- bare Ru(0001) versus amorphous SiO2 with 4.1 OH per nm², initial uptake of (ethylcyclopentadienyl)(pyrrolyl)ruthenium with no inhibitor, precursor at 10 Pa: transition-state theory on optB88-vdW//r2SCAN+rVV10 (no better than guessing on published processes) (remark: r2SCAN+rVV10 missed its lab check on sticking probabilities; first steps on ideal surfaces, not a film's selectivity; one patch of a glass that a learned potential made; the limits are for a further step that takes 1 s or no time; the slab has a lower form; this approach missed its lab check on selectivity; uptake on Ru(0001) may be too high; uptake on SiO2 is rough) lower estimate of log10 of the relative uptake rate, Ru(0001) vs. SiO₂, at T = 250 °C 0.0, orders of magnitude by which uptake on Ru(0001) is faster than on SiO₂ at 250 °C, upper limit 2.4